First-principles data

Task: estimate the DFT-r2SCAN result for SrPbGeO5 [P-1, triclinic].
Answer: magnetization M 0.00 μB/atom